At the rev-vdW-DF2 level, a 3-atom rhenium nucleus on the surface of monolayer MoS₂ (no reaction with the surface) (remark: the same calculation in r2SCAN+rVV10 missed its lab check; rests on an intact structure that is metastable against reacting with the surface) shows a ΔE(upright or heaped − flat-lying) of -0.94 eV.
At the HSE06 ΔSCF on r²SCAN geometries level, a Mg-for-Si substitution paired with a S-for-C substitution in 4H-silicon carbide (4H polytype, charge 0, on the Si site with 4 C at 1.88 to 1.89 Å and the C site with 4 Si at 1.89 Å, atom: Mg with 4 C at 2.03 to 2.60 Å and 1 S at 2.34 Å, part of the defect) (remark: such values missed their lab check, which had only other elements; the frozen core may make Mg's shifts 10 to 20% too large) shows a Mg 2p BE shift referenced to the magnesium-on-silicon defect with charge -2 of 1.19 eV.
At the rev-vdW-DF2//r²SCAN+rVV10 level, SiMe3Cl adsorbed on bare monoclinic ZrO2(001) (coverage 0.93 × 10¹⁴ cm⁻², molecular state) (remark: not checked against measurements; the surface is metastable, as it has a lower form; at best metastable, as a reacted form is lower in r2SCAN+rVV10; a bond of the surface opens) shows an electronic adsorption energy ΔE_ads, exothermic negative of -1.10 eV.
At the DD-PBE0 on HSE06 geometries level, Si on Hf's site next to W on Hf's site in HfZrO4 (Pc) (polar orthorhombic phase, Hf and Zr in alternate (001) planes, charge +1, spin 1/2, about C1 symmetry, nucleus: Hf with 7 O at 2.02 to 2.29 Å, 3.75 Å from the atom with the most spin) (remark: hardly checked against measurements for such a metal; the isotropic part lacks core polarization) shows a ¹⁷⁷Hf isotropic hyperfine parameter a_iso of 4.52 MHz and a dipolar ¹⁷⁷Hf hyperfine coupling constant T (A∥ = a_iso + 2T) of 0.45 MHz.
According to r²SCAN, layered hexagonal (held flat) AlN with As on 4.17% of the anion sites (stress-free, Al48N46As2 cell) (remark: not checked against measurements) has an energy above the wurtzite phase of 299.4 meV per formula unit.
At the RPBE//rev-vdW-DF2 level, adsorbed SiCl₃ on the Si-terminated (111) surface of NiSi₂ at a preadsorbed Si coverage of 13.0 atoms nm⁻² (simulation cell of 1.15 nm² in the surface plane) (remark: the same calculation in rev-vdW-DF2 missed its lab check on clean surfaces; the surface itself rearranges) shows a formation energy (gas-phase references: HCl, SiH₄, H₂) of -2.56 eV and an adsorption energy relative to that on the clean surface (positive = destabilized) of -0.25 eV.
At the HISS level, a Sb-for-La substitution in hexagonal lanthanum oxide (spin-polarized, total moment 0 μB at charge state 0 and 1 μB at charge state -1) (remark: one charge is never the lowest (negative U); from an extrapolated curve; such barriers missed their lab check, and real ones can be far lower) shows a classical barrier for electron capture at charge state 0 (configuration-coordinate diagram) of 0.30 eV and a Marcus barrier for electron capture in charge state 0 of 0.24 eV.
According to ωB97M-V//r²SCAN+rVV10 with a CCSD(T) cluster correction, the reaction O-SiMe2(NMe2)* + H2O → O-SiMe2(OH)* + HNMe2 (co-reactant's ligand exchange; following O-H* + SiMe2(NMe2)2 → O-SiMe2(NMe2)* + HNMe2; the grafted Si is bonded to one O of the surface) on amorphous SiO2 with 4.1 OH per nm² (1.45 nm² cell) (remark: r2SCAN+rVV10 missed its lab check on barriers; a higher saddle may lie on the way; one patch of a glass that a learned potential made; the saddle covers only a later part of the step; the saddle covers only part of the step) has a backward barrier, largest climb from a minimum to a saddle of 0.95 eV.
At the HSE06 on r²SCAN geometries level, a Ga atom (bonded to 4 O; 3.01 Å from the defect) at an O vacancy (charge +2; the missing O was bonded to 1 In and 2 Ga; nearest metals Ga at 2.6 Å, In at 2.6 Å, Ga at 2.8 Å, Ga at 3.0 Å and Ga at 3.2 Å) in amorphous In-Ga-Zn oxide (In:Ga:Zn = 1:4:1) (remark: such values missed their lab check; a learned potential made the glass) shows a gallium-71 quadrupolar coupling C_Q of 26.2 MHz.
At the PBEsol on rescaled r²SCAN geometries level, B at a vacancy trap on the Co sublattice of cobalt disilicide (No. 225) (B coordination: 8 Si, incl. E_f(V_Co) vs. elemental Co, B source: B₂H₆, H₂ released) (remark: not checked against measurements) shows a solution energy E_sol excluding zero-point energy of 1.69 eV and a dissolution energy with r2SCAN zero-point correction of 1.33 eV.
At the r²SCAN+rVV10 level, a top Cd atom (originally bonded to 7 F) carrying 1 C2H5 (the surface has 1 F fewer) on CdF₂ (111) (lateral cell area of 1.50 nm²) (remark: a state may be metastable) shows a Bader net atomic charge (NAC) of Cd of 1.22 e, a combined Bader charge of the ligands of -0.36 e, a Δz of the Cd atom (positive outward) of 0.18 angstrom, a shortest surface bond of the Cd atom of 2.28 angstrom and a N_b(Cd–surface), remaining of 6.
According to r²SCAN+rVV10, the band of the antisymmetric Si-C stretch of CH3 bonded to Si (mixed with the rock of CH3 bonded to Si; one mode per cell) at the reacting site after the step O-H* + SiMe3(NMe2) → O-SiMe3* + HNMe2 on (0001)-oriented β-Si₃N₄ with 6.0 OH and 6.0 NH surface species per nm² (lateral cell size 1.5 nm²) (remark: such values missed their lab check in r2SCAN+rVV10; the product may have lower forms) has a harm. freq. of 692 cm-1 and a harmonic frequency with H replaced by D of 558 cm-1.
According to HSE06 on r²SCAN geometries, an O atom (bonded to 2 In and 1 Zn; to 2 In and 2 Zn without the defect; 2.81 Å from the defect) at interstitial H (charge -1; as a hydroxyl; nearest metals In at 2.4 Å, In at 2.7 Å, In at 2.8 Å, In at 2.8 Å and Zn at 3.2 Å) in amorphous In-Zn-O with In:Zn = 5:1 (remark: such values missed their lab check; a learned potential made the glass; it may ionize in a larger cell; metals trap two of the electrons, and in HSE06 such forms are almost never as stable as charge +1; includes a lasting rearrangement of the glass) has a ¹⁷O quadrupolar coupling constant C_Q of 3.55 MHz.
According to r²SCAN+rVV10//rev-vdW-DF2, Al(CH₃)₃Cl* → Al(CH₃)₂Cl* + CH₃* on Ni(111) (remark: the same calculation in rev-vdW-DF2 missed its lab check; a bond is so stretched that an adsorbate may be little more than its pieces; only an estimate, as no saddle converged) has an activation energy from the adsorbed reactant of 0.00 eV.
According to r²SCAN+rVV10, an SnS-type monolayer of SiGeTe2 (Si and Te above, Ge and Te below) (uniform polarization reversal at fixed lattice, s is the path length over all atoms) (remark: not checked against measurements; the gap closes away from the polar form, so it's sensitive to the k-mesh; the gap closes, so it's sensitive to the k-mesh) has a ΔE at s = 0.08 Å relative to the starting configuration of 11.9 meV per 4-atom cell, a ΔE at s = 0.17 Å relative to the starting configuration of 43.2 meV per 4-atom cell, a ΔE at s = 0.26 Å relative to the starting configuration of 75.2 meV per 4-atom cell, a ΔE at s = 0.37 Å relative to the starting configuration of 99.6 meV per 4-atom cell and a ΔE at s = 0.46 Å relative to the starting configuration of 105.0 meV per 4-atom cell.
According to r²SCAN+rVV10, a Zn monomer at a close-packed step on Cu(100) (remark: this method missed its lab check on metal adatoms) has an adsorption energy at the base of the step, with respect to an isolated atom (negative means binding) of -2.105 eV.
At the r²SCAN level, Ni-site V in amorphous Ni₅₀Ta₅₀ (sample mean, one value per site) (remark: a learned potential made the glass) shows a net atomic charge of V from Bader analysis of 0.56 e, an atoms-in-molecules (AIM) volume of V of 11.2 Å^3, a magnetic moment per V atom of 0.6 μ_B and a nearest-neighbor distance of V of 2.33 angstrom.
According to HSE06, interstitial-type O defect near the boundary of non-crystalline Al₂O₃ on non-crystalline InGaZn₄O₇ (distance to interface 2 = 6.4 Å, in a-InGaZn₄O₇, CN(In) = 3 at q = 0, CN(In) = 3 at q = -2) (remark: one site in one model; the glass itself may hold the carrier; includes a wider rearrangement of the stack; the defect moves or rebonds away from this site; not converged with the cell's size; its depth differs with its charge; this method missed its lab check) has an E_t − E_v (0/-2), a-InGaZn₄O₇ of 1.89 eV, an E_C − E_t (0/-2, a-InGaZn₄O₇) of 0.58 eV, an E_t − E_v (0/-2), a-Al₂O₃ of 2.06 eV and an E_C − E_t (0/-2, a-Al₂O₃) of 3.38 eV.
According to r²SCAN, Si diffusion along the coincidence interface of Cu(111) with N-terminated TiN(111) (matched at 4:3 surface cells, rotated by 30°, TiN strained by -2.4% and -2.4%) (remark: this method missed its lab check; an idealized interface) has an energy of Si in the substitutional position above its ground-state configuration there of 0.00 eV and a relative stability of the Si_Cu–V_Cu pair (energy above the most stable Si state there) of 0.21 eV.
According to HISS + transition-state theory with a kT/h prefactor, a Ge dangling bond (backed by three O) near the interface of GeO2 on Ge(001) (3.7 Å into the amorphous GeO2 from interface 2, total charge 0, reaction: Ge-H + NH3 → Ge-NH2 + H2) (remark: one path at one site in one model; the bonds that change differ from those named; the products have a lower arrangement; not checked against measurements) has a log10 k_−1 (k_−1 in s⁻¹, reverse step, ZPE-corrected) at 125 °C of -2.4 and a log10 k_−1 (k_−1 in s⁻¹, reverse step, ZPE-corrected) at 400 °C of 4.1.
According to HISS + transition-state theory with a kT/h prefactor, an N dangling bond (backed by two Si) near the interface of Si3N4 on Si(001) (1.6 Å into the amorphous Si3N4 from interface 1, total charge +1, reaction: N-H → bare N + H in a nearby bond) (remark: one path at one site in one model; the bonds that change differ from those named; the products have a lower arrangement; a carrier stays in the bands, so the reacting atoms have another charge; not checked against measurements) has a log10 k_−1 (k_−1 in s⁻¹, reverse step, ZPE-corrected) at 125 °C of 4.9 and a log10 k_−1 (k_−1 in s⁻¹, reverse step, ZPE-corrected) at 400 °C of 8.4.
According to HSE06 on r²SCAN geometries, an O atom (bonded to 2 In and 1 Ga; 1.89 Å from the defect) at interstitial H (charge +1; as a hydroxyl; nearest metals In at 2.5 Å, In at 2.7 Å, In at 2.7 Å, In at 2.8 Å and In at 2.9 Å) in amorphous In-Ga oxide (In:Ga = 2:1) (remark: such values missed their lab check; a learned potential made the glass) has a ¹⁷O quadrupolar coupling constant C_Q of 4.58 MHz.
According to rev-vdW-DF2, the reaction SiCl4* → SiCl3* + Cl* on Si-terminated tetragonal MoSi2(112) precovered with 6.5 Br per nm² (1.24 nm² cell) (remark: this method missed its lab check on clean surfaces' barriers; the surface itself rearranges; the layer has a lower arrangement that the search missed; the layer rearranges into a higher form than its reference, and a lower one may exist) has an activation energy from the adsorbed reactant of 1.82 eV.
At the PBE0-D3(BJ)/SMD//B3LYP-D4 level, the Ti–N bond-breaking step in wet etching of surface-oxidized titanium nitride by aqueous H₂O₂ (TiF₃-NH₂ cluster, no O–O scission) (with 3 extra explicit water molecules and 1 M etchant, route where the new group first attaches to the metal) (remark: this method missed its lab check; includes the metal's uptake of water; the metal may hold too few waters) shows a relative Gibbs energy of the pre-reactive complex (25 °C, separated reactants as zero) of -91.4 kJ/mol, a ΔG(INT1) at 25 °C relative to separated reactants (scissile bond intact, incoming non-water ligand coordinated to the metal) of -82.7 kJ/mol, a ΔG‡ of TS2 (3 H transfers) measured from the separated reactants at 25 °C of -68.3 kJ/mol, a Gibbs free energy of the second intermediate (bond intact, new non-water ligand on the metal) relative to the separated reactants at 25 °C of -106.1 kJ/mol, a ΔG(TS3, Ti–N cleavage + H transfer) vs. separated reactants at 25 °C of -65.8 kJ/mol and a G(product complex) − G(separated reactants) at 25 °C of -126.7 kJ/mol.